At the HSE06 on r2SCAN geometries level, an O atom (bonded to 3 In and 1 Zn; to 2 In and 1 Zn without the defect; 3.86 Å from the defect) at an O vacancy (charge 0; the missing O was bonded to 2 Ga and 1 Zn; nearest metals In at 2.1 Å, Zn at 2.1 Å, Ga at 2.2 Å, Ga at 2.9 Å and In at 3.2 Å) in amorphous InGaZnO4 (remark: such values missed their lab check; a learned potential made the glass) shows a ¹⁷O QCC (C_Q) of -2.79 MHz.
According to HSE06 on r2SCAN geometries, an O atom (bonded to 1 In, 2 Ga and 1 Zn; to 1 In, 1 Ga and 1 Zn without the defect; 2.62 Å from the defect) at interstitial H (charge -1; as a hydroxyl; nearest metals Ga at 2.4 Å, Zn at 2.4 Å, Ga at 2.6 Å, In at 2.8 Å and Zn at 2.9 Å) in amorphous phase of In-Ga-Zn-O with 2:2:1 cation stoichiometry (remark: such values missed their lab check; a learned potential made the glass; it may ionize in a larger cell; metals trap two of the electrons, and in HSE06 such forms are almost never as stable as charge +1) has a ¹⁷O QCC (C_Q) of -3.24 MHz.
According to DFT (r2SCAN), an O atom (bonded to 2 In and 1 Ga; 2.92 Å from the defect) at an O vacancy holding one H (charge -1; as H on metal; the missing O was bonded to 4 In; nearest metals In at 2.1 Å, In at 2.3 Å, In at 2.3 Å, In at 2.6 Å and Ga at 3.1 Å) in amorphous In-Ga-O with In:Ga = 1:1 (remark: such values missed their lab check; a learned potential made the glass; it may ionize in a larger cell; metals trap two of the electrons, and in HSE06 such forms are almost never as stable as charge +1; the sign means little, as η is near 1) has a ¹⁷O QCC (C_Q) of -3.21 MHz and a η (EFG) of 0.98.
According to r2SCAN with semicore states, an O atom (bonded to 2 In, 1 Ga and 1 Zn at 1.89 to 2.32 Å) in amorphous In-Ga-Zn oxide (In:Ga:Zn = 4:2:3) (defect-free, quenched sample 3) (remark: such values missed their lab check; a learned potential made the glass; the sign means little, as η is near 1) has a ¹⁷O QCC (C_Q) of -2.22 MHz.
According to HSE06 on r2SCAN geometries, an O atom (bonded to 1 Ga and 2 Zn; 3.58 Å from the defect) at an O vacancy holding one H (charge +1; as H on metal; the missing O was bonded to 2 Ga and 1 Zn; nearest metals Ga at 1.7 Å, Zn at 1.8 Å, Ga at 3.0 Å, Zn at 3.5 Å and Zn at 3.5 Å) in amorphous Ga-Zn oxide (Ga:Zn = 1:5) (remark: such values missed their lab check; a learned potential made the glass; includes a lasting rearrangement of the glass) has a ¹⁷O QCC (C_Q) of 4.76 MHz.
At the DFT (r2SCAN) level, an O atom (bonded to 3 In; 3.07 Å from the defect) at an O vacancy holding two H (charge 0; as two H on metals; the missing O was bonded to 4 In; nearest metals In at 1.9 Å, In at 2.4 Å, In at 2.6 Å, In at 3.5 Å and In at 3.6 Å) in amorphous phase of In-Ga-Zn-O with 2:1:1 cation stoichiometry (remark: such values missed their lab check; a learned potential made the glass; includes a lasting rearrangement of the glass) shows a ¹⁷O QCC (C_Q) of 4.37 MHz and a η (EFG) of 0.47.
At the DFT (r2SCAN) level, an O atom (bonded to 1 In and 3 Zn at 1.95 to 2.25 Å) in amorphous In-Zn oxide (In:Zn = 1:2) (defect-free, quenched sample 1) (remark: such values missed their lab check; a learned potential made the glass) shows a ¹⁷O QCC (C_Q) of -3.36 MHz and a η (EFG) of 0.22.
At the LAK on r2SCAN geometries level, an O atom (bonded to 4 In; 2.71 Å from the defect) at interstitial H (charge -1; as H on metal; nearest metals In at 1.9 Å, In at 2.0 Å, In at 2.7 Å, Zn at 2.9 Å and In at 3.2 Å) in amorphous In-Ga-Zn oxide (In:Ga:Zn = 3:1:1) (remark: such values missed their lab check; a learned potential made the glass; usually not the lowest form at this charge; includes a lasting rearrangement of the glass) shows a ¹⁷O QCC (C_Q) of -2.10 MHz.
At the HSE06 on r2SCAN geometries level, an O atom (bonded to 4 In; 2.45 Å from the defect) at interstitial H (charge -1; as H on metal; nearest metals In at 1.8 Å, In at 2.3 Å, In at 2.5 Å, In at 2.5 Å and In at 3.2 Å) in amorphous form of In₂O₃ (remark: such values missed their lab check; a learned potential made the glass; usually not the lowest form at this charge) shows a ¹⁷O QCC (C_Q) of 2.06 MHz.
According to HSE06 on r2SCAN geometries, an O atom (bonded to 3 In at 2.06 to 2.24 Å) in amorphous In-Zn-O with In:Zn = 5:1 (defect-free, melt-quenched sample 1) (remark: such values missed their lab check; a learned potential made the glass) has a ¹⁷O QCC (C_Q) of 5.64 MHz.
At the HSE06 on r2SCAN geometries level, an O atom (neighbours Ga at 1.83 Å (which has 4 O), In at 2.09 Å (5 O), In at 2.15 Å (5 O); 3.02 Å from the defect) at an O vacancy (charge 0; the missing O was bonded to 3 In and 1 Ga; nearest metals Ga at 1.5 Å, In at 1.8 Å, In at 2.4 Å, In at 3.3 Å and Ga at 3.3 Å) in amorphous In-Ga-O with In:Ga = 3:1 (remark: such values missed their lab check; a learned potential made the glass) shows a ¹⁷O QCC (C_Q) of 4.95 MHz and a η (EFG) of 0.32.
At the HSE06 on r2SCAN geometries level, an O atom (bonded to 1 Ga and 3 Zn; 3.99 Å from the defect) at interstitial H (charge -1; as a hydroxyl; nearest metals Ga at 2.5 Å, Zn at 2.5 Å, Ga at 2.6 Å, In at 3.0 Å and Zn at 3.4 Å) in amorphous In-Ga-Zn oxide (In:Ga:Zn = 1:3:2) (remark: such values missed their lab check; a learned potential made the glass; metals trap two of the electrons, and in HSE06 such forms are almost never as stable as charge +1) shows a ¹⁷O QCC (C_Q) of -2.79 MHz.
According to HSE06 on r2SCAN geometries, an O atom (bonded to 3 Ga at 1.86 to 1.92 Å) (the 2nd highest in coupling of 3 such) in amorphous Ga-Zn-O with Ga:Zn = 5:1 (defect-free, melt-quenched sample 2) (remark: such values missed their lab check; a learned potential made the glass) has a ¹⁷O QCC (C_Q) of 5.56 MHz.
At the HSE06 on r2SCAN geometries level, an O atom (bonded to 3 Ga; to 4 Ga without the defect; 3.26 Å from the defect) at an O vacancy (charge +2; the missing O was bonded to 3 Ga; nearest metals Ga at 2.2 Å, Ga at 2.4 Å, Ga at 2.7 Å, Ga at 3.4 Å and Ga at 3.5 Å) in amorphous form of Ga₂O₃ (remark: such values missed their lab check; a learned potential made the glass) shows a ¹⁷O QCC (C_Q) of 3.84 MHz.
According to DFT (r2SCAN), an O atom (bonded to 1 Ga and 3 Zn; 3.18 Å from the defect) at an O vacancy (charge 0; the missing O was bonded to 1 Ga and 2 Zn; nearest metals Zn at 1.6 Å, Ga at 1.6 Å, Zn at 2.2 Å, Zn at 2.6 Å and Ga at 3.3 Å) in amorphous phase of In-Ga-Zn-O with 1:3:6 cation stoichiometry (remark: such values missed their lab check; a learned potential made the glass) has a ¹⁷O QCC (C_Q) of -2.04 MHz and a η (EFG) of 0.29.
At the DFT (r2SCAN) level, an O atom (bonded to 2 In and 1 Ga; 2.87 Å from the defect) at an O vacancy holding two H (charge 0; as two H on metals; the missing O was bonded to 2 In and 1 Zn; nearest metals In at 2.1 Å, In at 2.1 Å, Zn at 2.2 Å, In at 3.2 Å and Zn at 3.2 Å) in amorphous In-Ga-Zn oxide (In:Ga:Zn = 5:1:3) (remark: such values missed their lab check; a learned potential made the glass; the sign means little, as η is near 1) shows a ¹⁷O QCC (C_Q) of 3.98 MHz and a η (EFG) of 0.94.
At the r2SCAN with semicore states level, an O atom (bonded to 3 In and 1 Zn at 1.99 to 2.63 Å) in amorphous phase of In-Ga-Zn-O with 10:1:1 cation stoichiometry (defect-free, melt-quenched sample 4) (remark: such values missed their lab check; a learned potential made the glass) shows a ¹⁷O QCC (C_Q) of 3.48 MHz.
According to r2SCAN with semicore states, an O atom (bonded to 1 Ga and 3 Zn at 1.90 to 2.13 Å) in amorphous phase of In-Ga-Zn-O with 1:1:4 cation stoichiometry (defect-free, melt-quenched sample 1) (remark: such values missed their lab check; a learned potential made the glass) has a ¹⁷O QCC (C_Q) of -2.24 MHz.
According to HSE06 on r2SCAN geometries, an O atom (bonded to 1 In and 2 Zn; 3.55 Å from the defect) at an O vacancy (charge +2; the missing O was bonded to 2 In and 2 Zn; nearest metals In at 2.4 Å, Zn at 2.7 Å, In at 2.8 Å, Zn at 3.2 Å and In at 3.6 Å) in amorphous phase of In-Ga-Zn-O with 2:1:2 cation stoichiometry (remark: such values missed their lab check; a learned potential made the glass; includes a lasting rearrangement of the glass) has a ¹⁷O QCC (C_Q) of 4.52 MHz.
According to LAK on r2SCAN geometries, an O atom (bonded to 2 Ga and 2 Zn; 3.00 Å from the defect) at an O vacancy holding one H (charge -1; as H on metal; the missing O was bonded to 1 Ga and 3 Zn; nearest metals Ga at 1.5 Å, Zn at 1.7 Å, Zn at 1.8 Å, Zn at 2.0 Å and Ga at 3.3 Å) in amorphous Ga-Zn-O with Ga:Zn = 1:1 (remark: such values missed their lab check; a learned potential made the glass; metals trap two of the electrons, and in HSE06 such forms are almost never as stable as charge +1) has a ¹⁷O QCC (C_Q) of -2.61 MHz.
According to HSE06 on r2SCAN geometries, an O atom (bonded to 1 In and 2 Zn at 1.91 to 2.14 Å) in amorphous In-Ga-Zn oxide (In:Ga:Zn = 1:1:2) (defect-free, quenched sample 4) (remark: such values missed their lab check; a learned potential made the glass) has a ¹⁷O QCC (C_Q) of 2.98 MHz.
At the DFT (r2SCAN) level, an O atom (bonded to 1 In and 3 Zn at 1.94 to 2.40 Å) in amorphous In-Zn oxide (In:Zn = 1:3) (defect-free, quenched sample 1) (remark: such values missed their lab check; a learned potential made the glass) shows a ¹⁷O QCC (C_Q) of 5.18 MHz and a η (EFG) of 0.83.
At the HSE06 on r2SCAN geometries level, an O atom (bonded to 3 Ga; 3.12 Å from the defect) at an O vacancy holding one H (charge +1; as H on metal; the missing O was bonded to 3 Ga; nearest metals Ga at 1.8 Å, Ga at 2.0 Å, Ga at 2.3 Å, Ga at 3.3 Å and Zn at 3.4 Å) in amorphous Ga-Zn-O with Ga:Zn = 2:1 (remark: such values missed their lab check; a learned potential made the glass) shows a ¹⁷O QCC (C_Q) of 5.91 MHz.